Compound	Space group	Case	Theory	Remark	Result	experiment
non-crystalline Ga-Zn oxide of metal composition Ga:Zn = 2:1	-	Ga atom (bonded to 4 O at 1.79 to 1.89 Å) (the higher in coupling of 2 such), pristine structure from quench run 3	r²SCAN	such values missed their lab check; a learned potential made the glass	⁷¹Ga quadrupolar coupling constant C_Q -12.9 MHz; ηQ 0.73	-
NaCl-type ZnO with Ge on 4.17% of cation sites, compensated by 4.17% cation-site vacancies	-	unstressed, disorder represented by a single Zn₄₄Ge₂O₄₈ quasirandom cell	r²SCAN	the same calculation in r2SCAN+rVV10 missed its lab check	ΔE relative to wurtzite 141.1 meV per formula unit	-
Si vacancy near the Si₄O₅N₂/Si(001) interface	-	2.1 Å from interface 1 into the Si, bonded to 4 Si atoms	r²SCAN	one site in one model; one charge is only metastable; the same calculation in HSE06 missed its lab check	trap energy ET − EV for the +2/+1 transition, referenced to the Si valence band -0.21 eV; trap energy ET − EV for the -1/-2 transition, referenced to the Si valence band 1.15 eV	-
non-crystalline In-Ga oxide of metal composition In:Ga = 1:5	-	Ga atom (bonded to 5 O at 1.85 to 1.99 Å), pristine structure from quench run 8	HSE06 on r2SCAN geometries	such values missed their lab check; a learned potential made the glass; the sign means little, as η is near 1	⁷¹Ga quadrupolar coupling constant C_Q -18.5 MHz	-
4H-SiC	P6₃mc	complex formed by vanadium at the silicon position and a native carbon interstitial, 4H polytype, charge 0, Cs symmetry, local vibrational mode: the 2nd highest of 3, an asymmetric Si-C-V stretch	PBEsol at r2SCAN's lattice	may lie within the host's longitudinal optical band	ν_harm 991 cm^-1	-
low quartz (SiO₂)	-	complex formed by boron at the silicon position and sulfur at the oxygen position, charge +2, spin 1/2, about C1 symmetry, nucleus: S with 1 O at 1.58 Å and 1 Si at 2.36 Å, part of the defect and with the most spin	HSE06	the isotropic part lacks core polarization	³³S Fermi contact hyperfine coupling 34.0 MHz; ³³S axial hyperfine coupling constant b (where A∥ = a + 2b) 79.9 MHz	-
perovskite SrHfO₃ with 1 Bi_Sr and 1 Na_Sr substitutions in 8 formula units	-	Pm-symmetry configuration, lowest in energy of those found, stress σ = 0, pseudocubic directions with c ≥ b ≥ a	LDA	not checked against measurements; functionals give different space groups	unit-cell dimension a 4.022 Å; unit-cell dimension b 4.026 Å; lattice constant c 4.026 Å; unit-cell volume per formula unit (V/Z) 65.17 Å³; average M–X–M angle between connected octahedra 153.6 °; maximum angular distortion of the unit cell from 90° 0.8 °	-
one-layer-thick 2D MoS₂	-	one impact of a neutral 25 eV Xe atom, θin = 0°, aimed 0.1 Å from the uppermost Mo atom along a line 1.77 Å and 1.80 Å from top S atoms, surface at 0 K, depth below the host's top atom, negative if above	r2SCAN molecular dynamics	one trajectory, not a mean	substrate kinetic energy Ek at 683.1 fs 6.50 eV	-
Rh(cyclo[C(CH₂)CHCHCHCH]) adsorbed on Rh(100)	-	-	r2SCAN+rVV10//rev-vdW-DF2	the same calculation in rev-vdW-DF2 missed its lab check; an adsorbate's ring lies on the surface, and has nearly left its metal	energy of formation from Rh(s), CH₄(g) and H₂(g) 5.14 eV	-
hydroxylated (0001) slab of hexagonal La₂O₃ (OH coverage: 10.0 nm⁻²)	-	C atom (in C2H5Zn; bonded to 3 H and C) of the adsorbed product of the step O-H* + ZnEt2 → O-ZnEt* + C2H6, coverage 0.83 × 10¹⁴ cm⁻²	r2SCAN ΔSCF on r2SCAN+rVV10 geometries	its lab check passed, but had no case like this; one of several forms of this termination; the surface is metastable, as it has a lower form; the product may have lower forms; a little less sure, as it converged slowly	C 1s binding energy (referenced to the vacuum level of the adsorbate-free surface, calibrated to one measured line) 288.71 eV	-
inward diffusion of P at the TiN(100) surface	-	1.4 P atoms/nm², from its most stable site on the surface to that 2.15 to 4.3 Å deep	RPBE on rescaled rev-vdW-DF2 geometries	not checked against measurements; the saddle leads to a state with a displaced host atom	overall barrier height excluding zero-point energy 8.79 eV	-
gas-phase abstraction Ru(EtCp)2 + F → Ru(cyclo[C(CHCH3)CHCHCHCH])(EtCp) + HF	-	-	r2SCAN-D4//ωB97X-D3(BJ)	the same calculation in ωB97M-V missed its lab check on transition metals' reaction enthalpies	ΔrH(298 K) -203.8 kJ mol⁻¹	-
gas-phase dissociative ionization e⁻ + NbCl5(OMe2) → NbCl4(OMe2)⁺ + Cl + 2 e⁻	-	-	ωB97M-V//ωB97X-D3(BJ)	not checked against measurements	minimum energy thermochemically required for the reaction at 0 K 10.18 eV	-
amorphous oxide with a metal composition of In:Ga:Zn = 5:1:3	-	Zn atom (bonded to 4 O at 1.90 to 2.00 Å), pristine structure from quench run 6	HSE06 on r2SCAN geometries	such values missed their lab check; a learned potential made the glass	⁶⁷Zn NMR quadrupolar coupling parameter C_Q -19.9 MHz	-
Co(303̄2)	P6₃/mmc	unreconstructed stepped surface, (101̄1) terraces with closely spaced top two planes, PBEsol minimum-energy edge termination with 8-fold coordinated Co as its least coordinated atom	r2SCAN+rVV10 on rescaled PBEsol geometries	not checked against measurements; a single point with large forces left, so relaxing it would change the energy	E_surf 2.9 J/m²	Co (phase not stated): mean surface energy = 2.282 J/m² (high temperature, printed temperature unit doubtful)
MeOH adsorbed on Si(111), with one F on each top Si atom	-	molecular adsorption, coverage 0.87 nm⁻²	rev-vdW-DF2//r2SCAN+rVV10	not checked against measurements; an idealized termination	adsorption energy, negative when adsorption is favourable -0.30 eV	-